Simulation summary

| Crystal | Symmetry | System | Theory | Remark | Result |
|---|---|---|---|---|---|
| Cl1 P1 S4 Zr1 | P-1 | - | the RPA on formation and cohesion (on r2SCAN's orbitals) | - | cohesive energy by the RPA 4.07 eV per atom |
| As4 Co3 Cr1 Ga4 O12 Sr8 | P-42m | - | r²SCAN | - | bulk modulus 94 GPa |
| Gd1 Mn1 O6 Rh1 Sr1 | Pc | - | r2SCAN+U | the magnetic order is undecided | magnetic moment 1.00 μB/atom |
| YNiBi | Pnma | - | r²SCAN | - | density 9.21 g/cm³; energy above competing phases 163 meV/atom; cohesive energy 4.28 eV/atom; states at Fermi level 0.35 per eV per atom |
| B6 F40 Mg3 Si4 | P-3 | - | r²SCAN | - | formation energy -3.32 eV/atom |
| ZnHf2O5 | Cmcm | (023) surface | r²SCAN | - | surface energy 1.09 J/m2 |
| Ir1 Ni1 O4 | P-421m | - | r2SCAN+U | - | density 8.61 g/cm³; energy above competing phases 25 meV/atom; states at Fermi level 0.27 per eV per atom |
| Mg3FeInN4 | Pna21 | - | r²SCAN | - | largest atomic moment 3.33 μB; magnetisation 0.00 T; lead of parallel spins over the best other order -513 meV per magnetic atom |